Computed values

compound & space group & case & theory & remark & surface energy [J/m2] \\
\hline
β-Ge3N4 & P63/m & (0001) surface, 7.7 Å film & GGA-PBE & doubtful: it includes the strain energy of another functional's geometry & 2.0 \\
(110)-oriented B2 TiRu surface & - & 8.7 Å thick layer & SevenNet-0 (machine-learned potential) & - & 1.6 \\